DFT results

The reaction O-H* + HfCl4 → O-HfCl3* + HCl at a full inhibitor layer of dichlorodimethylsilane (bound by SiMe2Cl2 + H* → SiC2H6Cl* + HCl; 2.8 per nm²) on amorphous SiO2 with 4.1 OH per nm² (1.45 nm² cell, gas at 10 Pa) was studied in transition-state theory on ωB97M-V//r²SCAN+rVV10 (remark: not checked against measurements; one patch of a glass that a learned potential made; the slab has a lower form; with estimated vibrations), where its kB T² d ln k/dT for the reaction from the adsorbed state at 250 °C equals 0.73 eV, its log10 k_fwd (k_fwd in s⁻¹, adsorbed reactant) at 250 °C equals 6.1, its log10 of the back-reaction rate constant in s⁻¹ at 250 °C equals 9.1, its Arrhenius desorption energy E_des of the gaseous product, T = 250 °C equals 0.36 eV, its log10 of the desorption rate constant of the gaseous product in s⁻¹ at 250 °C equals 12.2 and its log10 of the reaction probability per surface collision at 250 °C equals -6.0.
The reaction iPrOH → OiPr* + H* (by O-H scission, opening one of the surface's Si-N bonds; iPrOH = isopropanol) on amorphous Si3N4 with 4.3 NH2 and 4.3 NH per nm² (1.16 nm² cell, gas at 10 Pa) was studied in transition-state theory on ωB97M-V//r²SCAN+rVV10 (remark: r2SCAN+rVV10 missed its lab check on sticking probabilities; its edge-sharing tetrahedra may be unusually reactive; one patch of a glass that a learned potential made; the slab has a lower form), where its kB T² d ln k/dT for the reaction from the adsorbed state at 250 °C equals 1.34 eV, its log10 k_fwd (k_fwd in s⁻¹, adsorbed reactant) at 250 °C equals -1.2, its log10 of the back-reaction rate constant in s⁻¹ at 250 °C equals -3.0 and its log₁₀ of the forward reaction rate per surface site (s⁻¹) at 250 °C, back reaction ignored equals -6.0.